Calculated properties

- SrThBr6 [R-3], -2% biaxial strain in the (0001) plane: r2SCAN meta-GGA (remark: without LO-TO splitting) top zone-centre optical mode 188 cm⁻¹
- SnGe [C2/m], at 2 GPa: HSEsol (remark: doubtful) computed lowest direct band-gap energy E_dir 0.323 eV